First-principles data

At the GGA-PBEsol level, tetragonal BaGaSbF (101) (P4/nmm) (film thickness 8.3 Å) shows a calculated band gap of 0.4 eV.

At the HSE level, the neutral point defect Zn_Fe in tetragonal Fe2ZnAl (P4/mmm) (32-atom supercell) (remark: doubtful) shows a net spin moment of the cell of 40.71 μB.

According to GGA-PBEsol, the point defect Co_Ni in half-Heusler YbNiSb (1 of 8 replaced) has a lattice constant a of 6.260 Å, a mean distance from the doped site to its 8 nearest neighbours of 2.705 Å and a change in volume per atom of -0.050 %.

According to PET-OMAD-S (machine-learned potential), orthorhombic TlInTe (Cmc21) has a volume of 32 Å³/atom.